{"compound": "bare W(110) versus hydroxylated monoclinic ZrO2(-111), with 4.5 bridging OH per nm²", "system": "initial uptake of tetrakis(dimethylamido)hafnium after the inhibitor (dimethylamino)trimethylsilane (100 Pa; a full layer wherever it stays), precursor at 10 Pa", "method": "transition-state theory on rev-vdW-DF2//r2SCAN+rVV10 (no better than guessing on published processes)", "remark": "this method missed its lab check on sticking probabilities; first steps on ideal surfaces, not a film's selectivity; this approach missed its lab check on selectivity; uptake on W(110) may be too high", "log10 of the ratio of the uptake rate on W(110) to that on ZrO₂ at 150 °C": 39.9}